Simulation summary

PBE predicts that O₂PtS₂Sr₂ (Imm2) (ε_[001] = +0.5%, uniaxial) has a calculated band gap E_g of 0.00 eV.